| Compound | Case | Functional | Remark | Result |
|---|---|---|---|---|
| Er-doped polar orthorhombic HfO2 (Pca2₁) with Er on 6.25% of cation sites and charge-compensating vacancies on 1.56% of O sites | (001) film at +2% biaxial strain, one quasi-random Hf30Er2O63 cell, single domain, axis 1 the long one and 3 along the polarization as counted from fluorite | r2SCAN+rVV10 | not checked against measurements | stiffness matrix element C11 266 GPa; stiffness matrix element C22 370 GPa; stiffness matrix element C33 357 GPa; stiffness matrix element C23 110 GPa; stiffness matrix element C13 76 GPa; stiffness matrix element C12 84 GPa |
| polar orthorhombic (Pca21) Hf0.5Zr0.5O2 with Dy on 18.8% of the cation sites and compensating vacancies on 4.69% of the O sites | stress-free, one quasi-random Hf13Zr13Dy6O61 cell, single domain, axis 1 the long one and 3 along the polarization as counted from fluorite | r2SCAN | not checked against measurements; the polar phase is strongly distorted; a more distorted form of the stress-free polar phase is lower | stiffness matrix element C11 314 GPa; stiffness matrix element C22 375 GPa; stiffness matrix element C33 366 GPa; stiffness matrix element C23 130 GPa; stiffness matrix element C13 100 GPa; stiffness matrix element C12 130 GPa |
| Mg-doped polar orthorhombic HfO2 (Pca2₁) with Mg on 3.12% of cation sites and charge-compensating vacancies on 1.56% of O sites | (111) film at +1% biaxial strain, one quasi-random Hf31MgO63 cell, single domain, axis 1 the long one and 3 along the polarization as counted from fluorite | r2SCAN+rVV10 | not checked against measurements | stiffness matrix element C11 353 GPa; stiffness matrix element C22 394 GPa; stiffness matrix element C33 396 GPa; stiffness matrix element C23 124 GPa; stiffness matrix element C13 100 GPa; stiffness matrix element C12 130 GPa |
| wurtzite Al0.67Sc0.33N with 4.17% Ca and 4.17% Ti on the cation sublattice | stress-free, one quasi-random Al28Sc16Ti2Ca2N48 cell, single domain | HSE06 | not checked against measurements | stiffness matrix element C11 291 GPa; stiffness matrix element C12 147 GPa; stiffness matrix element C13 132 GPa; stiffness matrix element C33 191 GPa; stiffness matrix element C44 99 GPa |
| HfO2 (polar orthorhombic, No. 29) doped with Al and Ta on 3.12% and 3.12% of the cation sites respectively | stress-free, one quasi-random Hf30AlTaO64 cell, single domain, axis 1 the long one and 3 along the polarization as counted from fluorite | HSE06 | not checked against measurements | stiffness matrix element C11 344 GPa; stiffness matrix element C22 415 GPa; stiffness matrix element C33 412 GPa; stiffness matrix element C23 131 GPa; stiffness matrix element C13 95 GPa; stiffness matrix element C12 129 GPa |
| polar orthorhombic (Pca21) HfO2 with Y on 6.25% of the cation sites and Nb on 6.25% of the cation sites | (001) film at 0% biaxial strain, one quasi-random Hf28Y2Nb2O64 cell, single domain, axis 1 the long one and 3 along the polarization as counted from fluorite | r2SCAN | not checked against measurements | stiffness matrix element C11 363 GPa; stiffness matrix element C22 403 GPa; stiffness matrix element C33 396 GPa; stiffness matrix element C23 130 GPa; stiffness matrix element C13 105 GPa; stiffness matrix element C12 138 GPa |
| gadolinium-doped wurtzite Al0.67Sc0.33N (12.5% of cation sites) | stress-free, one quasi-random Al26Sc16Gd6N48 cell, single domain | r2SCAN+rVV10 | not checked against measurements | stiffness matrix element C11 259 GPa; stiffness matrix element C12 146 GPa; stiffness matrix element C13 128 GPa; stiffness matrix element C33 192 GPa; stiffness matrix element C44 93 GPa |
| La-doped polar orthorhombic ZrO2 (Pca2₁) with La on 6.25% of cation sites and charge-compensating vacancies on 1.56% of O sites | (111) film at -1% biaxial strain, one quasi-random Zr30La2O63 cell, single domain, axis 1 the long one and 3 along the polarization as counted from fluorite | r2SCAN | not checked against measurements | stiffness matrix element C11 344 GPa; stiffness matrix element C22 354 GPa; stiffness matrix element C33 360 GPa; stiffness matrix element C23 122 GPa; stiffness matrix element C13 110 GPa; stiffness matrix element C12 137 GPa |
| polar orthorhombic (Pca21) ZrO2 with Gd on 6.25% of the cation sites and F on 3.12% of the anion sites | stress-free, one quasi-random Zr30Gd2O62F2 cell, single domain, axis 1 the long one and 3 along the polarization as counted from fluorite | r2SCAN+rVV10 | not checked against measurements | stiffness matrix element C11 355 GPa; stiffness matrix element C22 377 GPa; stiffness matrix element C33 368 GPa; stiffness matrix element C23 127 GPa; stiffness matrix element C13 109 GPa; stiffness matrix element C12 142 GPa |
| wurtzite GaN with 16.7% Mg and 16.7% Hf on the cation sublattice | (0001) film at -2% biaxial strain, one quasi-random Ga32Mg8Hf8N48 cell, single domain | r2SCAN+rVV10 | not checked against measurements | stiffness matrix element C11 309 GPa; stiffness matrix element C12 151 GPa; stiffness matrix element C13 119 GPa; stiffness matrix element C33 302 GPa; stiffness matrix element C44 70 GPa |
| wurtzite GaN with 16.7% Be and 16.7% Si on the cation sublattice | stress-free, one quasi-random Ga32Be8Si8N48 cell, single domain | PBEsol | not checked against measurements | stiffness matrix element C11 352 GPa; stiffness matrix element C12 119 GPa; stiffness matrix element C13 92 GPa; stiffness matrix element C33 394 GPa; stiffness matrix element C44 101 GPa |
| defective WZ Ga0.75Sc0.25N ([V_cation] = 4.17% of cation sites, [V_N] = 4.17% of N sites, mutually compensating) | stress-free, one quasi-random Ga34Sc12N46 cell, single domain | HSE06 | not checked against measurements | stiffness matrix element C11 256 GPa; stiffness matrix element C12 104 GPa; stiffness matrix element C13 86 GPa; stiffness matrix element C33 248 GPa; stiffness matrix element C44 65 GPa |
| Hf0.5Zr0.5O2 (polar orthorhombic, No. 29) doped with Ca and Nb on 6.25% and 12.5% of the cation sites respectively | stress-free, one quasi-random Hf13Zr13Nb4Ca2O64 cell, single domain, axis 1 the long one and 3 along the polarization as counted from fluorite | PBEsol | not checked against measurements | stiffness matrix element C11 343 GPa; stiffness matrix element C22 360 GPa; stiffness matrix element C33 347 GPa; stiffness matrix element C23 121 GPa; stiffness matrix element C13 105 GPa; stiffness matrix element C12 135 GPa |
| wurtzite AlN with 16.7% Zn and 16.7% Ti on the cation sublattice | (0001) film at +2% biaxial strain, one quasi-random Al32Zn8Ti8N48 cell, single domain | LDA | not checked against measurements | stiffness matrix element C11 313 GPa; stiffness matrix element C12 130 GPa; stiffness matrix element C13 125 GPa; stiffness matrix element C33 222 GPa; stiffness matrix element C44 100 GPa |
| Yb-doped polar orthorhombic ZrO2 (Pca2₁) with Yb on 12.5% of cation sites and charge-compensating vacancies on 3.12% of O sites | stress-free, one quasi-random Zr28Yb4O62 cell, single domain, axis 1 the long one and 3 along the polarization as counted from fluorite | r2SCAN | not checked against measurements | stiffness matrix element C11 325 GPa; stiffness matrix element C22 382 GPa; stiffness matrix element C33 375 GPa; stiffness matrix element C23 131 GPa; stiffness matrix element C13 99 GPa; stiffness matrix element C12 134 GPa |
| Sr-doped polar orthorhombic ZrO2 (Pca2₁) with Sr on 9.38% of cation sites and charge-compensating vacancies on 4.69% of O sites | stress-free, one quasi-random Zr29Sr3O61 cell, single domain, axis 1 the long one and 3 along the polarization as counted from fluorite | r2SCAN | not checked against measurements | stiffness matrix element C11 283 GPa; stiffness matrix element C22 327 GPa; stiffness matrix element C33 338 GPa; stiffness matrix element C23 119 GPa; stiffness matrix element C13 105 GPa; stiffness matrix element C12 119 GPa |